Simulation summary

Task: estimate the r²SCAN result for AgFeSe2 (Ibam).
Answer: net magnetic moment μ 0.00 μB/atom